Calculated properties

Crystal; Space group; Case; Theory; Remark; Result
wurtzite BeO; P63mc; interstitial H, charge -1, C3v symmetry; PBEsol at r2SCAN's lattice; -; average distance between the defect H atom and 3 neighboring Be atoms 1.443 angstrom
WO2F⁺ formation from gaseous WO2F2⁺ by neutral loss of F; -; -; ωB97M-V//ωB97X-D3(BJ); not checked against measurements; ΔE of dissociation at 0 K 3.99 eV
the reaction CH2CH2OH* → CH2CHOH* + H* on Rh(111); -; -; r2SCAN+rVV10//rev-vdW-DF2; "the same calculation in rev-vdW-DF2 missed its lab check; the slab's lower magnetic state isn't used"; forward activation barrier from the adsorbed reactant 0.52 eV
gaseous TaHF4⁺; -; doublet, rearranged, cation of: tetrafluorohydridotantalum; ωB97X-D3(BJ); -; "min. Hirshfeld spin on one F atom 0.01; maximum Hirshfeld spin population on a single F atom 0.02"
freestanding 2H-phase WSe2 monolayer with one Se atom replaced by N under 2% in-plane biaxial tension; -; -; r2SCAN+rVV10+SOC; such values missed their lab check; "charge-state transition level (0/+1) referenced to the VBM -0.33 eV; donor ionization energy (0/+1) 1.50 eV; ε(+1/0) vs. vacuum -5.50 eV; acceptor ionization energy (-1/0) 0.55 eV; charge-state transition level (-1/0) under the CBM 0.62 eV; ε(0/-1) vs. vacuum -4.62 eV"
clean C54 TiSi2(001) surface; -; "C atom (bonded to 3 F and C; C-F 1.34 to 1.35 Å, C-C 1.52 Å) of intact adsorbed hexafluoroacetylacetone (enol), adsorbed at an areal density of 0.64/nm²"; r2SCAN ΔSCF on r2SCAN+rVV10 geometries; "its lab check passed, but had no case like this; the thin slab distorts; the surface is metastable, as it has a lower form"; C 1s core-electron binding energy (CEBE) from EF on a scale anchored to one measured line 292.44 eV
β-Si3N4(0001) (6.0 NH2/nm², 6.0 NH/nm²); -; "surface N atom (bonded to H and Si, and to Ta of the adsorbate; donating an H bond to N; 0.1 Å above the adsorbate-free surface's top heavy atom) beside intact adsorbed TaCl5, adsorbed at an areal density of 0.67/nm²"; r2SCAN on r2SCAN+rVV10 geometries; a bond of the surface opens; "atoms-in-molecules (AIM) charge on N in the ground state -1.72 e; Bader charge on core-ionised N, counting the hole's positive charge -1.45 e"
cubic LuRu; #221; r2SCAN-relaxed structure; LAK + Boltzmann transport with a constant relaxation time; the same calculation in r2SCAN missed its lab check on Hall coefficients for a constant mean free path; low-field Hall coefficient R0 at T = 295 K 0.568 ×10⁻¹⁰ m³/C
adsorbed NO on Mo(110) with preadsorbed O at 10.7 atoms/nm²; -; surface cell area 1.12 nm²; RPBE//rev-vdW-DF2; "the same calculation in rev-vdW-DF2 missed its lab check on clean surfaces; the layer rearranges into a higher form than its reference, and a lower one may exist; the layer has a lower arrangement that the search missed"; "adsorbate binding energy (negative = attractive) -2.18 eV; E_ads − E_ads(clean surface), positive if weaker 0.79 eV"
clean W(110); -; "reaction Hf(MeCp)2Me2 → HfC13H15* + H* + H* + CH3* (in which further bonds part too; Hf(MeCp)2Me2 = dimethylbis(methylcyclopentadienyl)hafnium), 1.13 nm² supercell"; optB88-vdW//r2SCAN+rVV10; "r2SCAN+rVV10 missed its lab check on barriers; a higher saddle may lie on the way; crowded by its periodic images; other bonds change too; the adsorbed molecule has a nearly broken bond"; activation energy Ea referenced to the adsorbed state 0.24 eV
amorphous InGaZnO4 (cooled at 270 K/ps); -; "H atom (neighbours Ga at 1.67 Å (which has 4 O), Ga at 1.73 Å (3 O); nearest O at 2.56 and 2.62 Å) at an O vacancy holding one H (charge -1; as H on metal; the missing O was bonded to 1 In and 2 Ga; nearest metals Ga at 1.7 Å, Ga at 1.8 Å, In at 2.5 Å, Ga at 3.4 Å and Zn at 3.4 Å)"; HSE06 on r2SCAN geometries; "such values missed their lab check, which had only other elements; a learned potential made the glass; metals trap two of the electrons, and in HSE06 such forms are almost never as stable as charge +1; includes a lasting rearrangement of the glass"; "²H quadrupolar coupling constant (C_Q) 0.103 MHz; η (EFG) 0.04"
reaction Hdmap* → dmap* + H* on Al-terminated θ-CuAl2(001); -; Hdmap: 1-dimethylamino-2-propanol, dmap: 1-dimethylamino-2-propoxide; r2SCAN+rVV10//rev-vdW-DF2; not checked against measurements; ΔE_rxn (species adsorbed separately) -1.42 eV
Hf0.5Zr0.5O2 in the tetragonal P42/nmc phase with 3.12% magnesium and 3.12% tungsten substitution on the cation sublattice; -; zero external stress, random alloy modelled by one Hf15Zr15MgWO64 SQS; GGA-PBEsol; "the same calculation in r2SCAN+rVV10 missed its lab check; the cell is held, and may deform if free; linear only in small fields; functionals disagree widely; the atoms moved further after the cell was relaxed, which leaves some stress"; "mean static relative permittivity at constant strain 71.8; lowest principal static dielectric constant at constant strain 20.2; intermediate principal static dielectric constant (strain-clamped) 77.3; largest principal static dielectric constant at fixed strain 118.0"
gas-phase oxidative addition RhCp(CO) + CH4 → RhH(CH3)Cp(CO); -; -; r2SCAN-D4//ωB97X-D3(BJ); the same calculation in ωB97M-V missed its lab check on activation energies; TS enthalpy at 298 K relative to separated reactants (singlet pathway, step 2 of 2) -44.9 kJ/mol
cubic boron nitride (BN); #216; Ru_B defect, 1×10²⁰ cm⁻³ of defects in the +1 charge state, neglecting phonon-carrier scattering; r2SCAN + T-matrix and Boltzmann transport; this method missed its lab check on dopants that give free carriers; phonon thermal conductivity at room temperature with the defect's mass mismatch but unchanged force constants 336 W m-1 K-1
tetragonal zirconium trialuminide (Al3Zr); #139; single Al self-diffusion hop by the vacancy mechanism, 4d Al site to a symmetry-equivalent site, d = 2.83 Å, Δr = (-0.5, -0.5, 0) in fractional coordinates, D0_23; GGA-PBEsol; not checked against measurements; migration barrier 0.59 eV